Pd2Al3 (P-3m1), D513 structure, in tension along [2-1-10], other stresses relaxed | r²SCAN | strain energy at 1% tensile strain: 0.9 meV atom⁻¹ | strain energy at 2.5% tensile strain: 5.7 meV atom⁻¹ | strain energy at 5% tensile strain: 22.1 meV atom⁻¹ | strain energy at 7.5% tensile strain: 47.6 meV atom⁻¹ | strain energy at 10% tensile strain: 81.2 meV atom⁻¹ | strain energy at 12.5% tensile strain: 121.1 meV atom⁻¹
HfC (hafnium(IV) carbide) (No. 225), shear plane (001), shear direction [110], remaining stresses zero | r²SCAN | strain energy at 1.4% shear strain: 1.4 meV atom⁻¹ | strain energy at 3.5% shear strain: 8.9 meV atom⁻¹ | strain energy at 7% shear strain: 35.7 meV atom⁻¹ | strain energy at 10.5% shear strain: 79.4 meV atom⁻¹ | strain energy at 14% shear strain: 138.9 meV atom⁻¹ | strain energy at 17.5% shear strain: 212.2 meV atom⁻¹
GaN (F-43m), in shear on (111) along [1-10], other stresses relaxed | r²SCAN | strain energy at 1.4% shear strain: 0.6 meV atom⁻¹ | strain energy at 3.5% shear strain: 3.6 meV atom⁻¹ | strain energy at 7% shear strain: 14.1 meV atom⁻¹ | strain energy at 10.5% shear strain: 31.2 meV atom⁻¹ | strain energy at 14% shear strain: 54.4 meV atom⁻¹ | strain energy at 17.5% shear strain: 83.1 meV atom⁻¹
ZrSi2 (Cmcm), C49 structure, axes c < a < b, in shear on (100) along [001], other stresses relaxed | r²SCAN | strain energy at 1.4% shear strain: 1.3 meV atom⁻¹ | strain energy at 3.5% shear strain: 7.9 meV atom⁻¹ | strain energy at 7% shear strain: 31.1 meV atom⁻¹ | strain energy at 10.5% shear strain: 68.1 meV atom⁻¹
NbN (Fm-3m), in biaxial tension in (110), equal strains in the plane, free along its normal | r²SCAN (remark: in r2SCAN the structure is unstable, or nearly so, even before it's strained) | strain energy at 20% biaxial strain: 826.0 meV atom⁻¹ | strain energy at 22% biaxial strain: 979.3 meV atom⁻¹ | strain energy at 24% biaxial strain: 1141.6 meV atom⁻¹ | strain energy at 26% biaxial strain: 1310.3 meV atom⁻¹ | strain energy at 28% biaxial strain: 1481.4 meV atom⁻¹ | strain energy at 30% biaxial strain: 1653.1 meV atom⁻¹
V2AlC (vanadium aluminium carbide) (No. 194), MAX phase, [2-1-10] shear in the (0001) plane with the other five stress components relaxed | r²SCAN | strain energy at 1.4% shear strain: 1.1 meV atom⁻¹ | strain energy at 3.5% shear strain: 7.2 meV atom⁻¹ | strain energy at 7% shear strain: 27.9 meV atom⁻¹ | strain energy at 10.5% shear strain: 60.0 meV atom⁻¹ | strain energy at 12.2% shear strain: 79.1 meV atom⁻¹ | strain energy at 14% shear strain: 99.4 meV atom⁻¹
TaN (tantalum(III) nitride) (No. 189), ε phase, uniaxial tension along [0001], other stresses relaxed | r²SCAN | strain energy at 1% tensile strain: 2.1 meV atom⁻¹ | strain energy at 2.5% tensile strain: 13.0 meV atom⁻¹ | strain energy at 5% tensile strain: 49.5 meV atom⁻¹ | strain energy at 7.5% tensile strain: 104.8 meV atom⁻¹ | strain energy at 10% tensile strain: 175.3 meV atom⁻¹ | strain energy at 12.5% tensile strain: 257.7 meV atom⁻¹
MgF2 (magnesium difluoride) (No. 136), rutile-type lattice, shear plane (010), shear direction [001], with relaxation of all other stresses | r²SCAN | strain energy at 21% shear strain: 81.6 meV atom⁻¹ | strain energy at 24.5% shear strain: 109.0 meV atom⁻¹ | strain energy at 28% shear strain: 139.3 meV atom⁻¹ | strain energy at 31.5% shear strain: 171.9 meV atom⁻¹ | strain energy at 35% shear strain: 206.4 meV atom⁻¹ | strain energy at 37.1% shear strain: 228.0 meV atom⁻¹
Mo3Si (trimolybdenum silicide) (No. 223), Cr3Si-type, (001)[110] shear, other stress components relaxed | r²SCAN | strain energy at 1.4% shear strain: 1.1 meV atom⁻¹ | strain energy at 3.5% shear strain: 6.6 meV atom⁻¹ | strain energy at 7% shear strain: 26.4 meV atom⁻¹ | strain energy at 10.5% shear strain: 59.0 meV atom⁻¹ | strain energy at 14% shear strain: 103.4 meV atom⁻¹ | strain energy at 17.5% shear strain: 158.0 meV atom⁻¹
NiGe (Pnma), MnP-type structure, axes b < a < c, in tension along [100], other stresses relaxed | r²SCAN | strain energy at 15% tensile strain: 71.8 meV atom⁻¹ | strain energy at 17.5% tensile strain: 93.4 meV atom⁻¹ | strain energy at 20% tensile strain: 117.1 meV atom⁻¹ | strain energy at 22.5% tensile strain: 141.7 meV atom⁻¹ | strain energy at 24% tensile strain: 157.1 meV atom⁻¹ | strain energy at 25% tensile strain: 166.7 meV atom⁻¹
MoP (P-6m2), WC-type structure, in shear on (0001) along [1-100], other stresses relaxed | r²SCAN | strain energy at 19.2% shear strain: 240.5 meV atom⁻¹ | strain energy at 21% shear strain: 272.8 meV atom⁻¹
CoSi (cobalt monosilicide) (No. 198), B20 structure, uniaxial tension along [100] | r²SCAN | strain energy at 15% tensile strain: 141.0 meV atom⁻¹ | strain energy at 17.5% tensile strain: 176.1 meV atom⁻¹ | strain energy at 20% tensile strain: 212.1 meV atom⁻¹ | strain energy at 22.5% tensile strain: 248.7 meV atom⁻¹ | strain energy at 25% tensile strain: 285.4 meV atom⁻¹ | strain energy at 27.5% tensile strain: 321.6 meV atom⁻¹
CdS (cadmium monosulfide) (No. 216), under [100] uniaxial tensile stress | r²SCAN (remark: past the first instability in r2SCAN) | strain energy at 40% tensile strain: 522.2 meV atom⁻¹ | strain energy at 42.5% tensile strain: 590.4 meV atom⁻¹ | strain energy at 45% tensile strain: 661.0 meV atom⁻¹ | strain energy at 47.5% tensile strain: 733.2 meV atom⁻¹ | strain energy at 50% tensile strain: 806.0 meV atom⁻¹ | strain energy at 52.5% tensile strain: 878.5 meV atom⁻¹
AlAs (aluminium arsenide) (No. 216), shear plane (111), shear direction [-1-12], remaining stresses zero | r²SCAN | strain energy at 1.4% shear strain: 0.5 meV atom⁻¹ | strain energy at 3.5% shear strain: 3.3 meV atom⁻¹ | strain energy at 7% shear strain: 13.6 meV atom⁻¹ | strain energy at 10.5% shear strain: 31.5 meV atom⁻¹ | strain energy at 14% shear strain: 57.5 meV atom⁻¹ | strain energy at 17.5% shear strain: 92.0 meV atom⁻¹
SiO2 (silicon(IV) oxide) (No. 92), low-cristobalite structure, sheared along [100] on the (010) plane, other five stress components relaxed | r²SCAN | strain energy at 1.4% shear strain: 0.2 meV atom⁻¹ | strain energy at 3.5% shear strain: 1.5 meV atom⁻¹ | strain energy at 7% shear strain: 6.0 meV atom⁻¹ | strain energy at 10.5% shear strain: 13.5 meV atom⁻¹ | strain energy at 14% shear strain: 23.9 meV atom⁻¹ | strain energy at 17.5% shear strain: 37.2 meV atom⁻¹
Mo3Al (Pm-3n), Cr3Si-type structure, in shear on (001) along [010], other stresses relaxed | r²SCAN | strain energy at 1.4% shear strain: 1.0 meV atom⁻¹ | strain energy at 3.5% shear strain: 6.4 meV atom⁻¹ | strain energy at 7% shear strain: 25.6 meV atom⁻¹ | strain energy at 10.5% shear strain: 57.0 meV atom⁻¹ | strain energy at 14% shear strain: 99.8 meV atom⁻¹ | strain energy at 17.5% shear strain: 152.7 meV atom⁻¹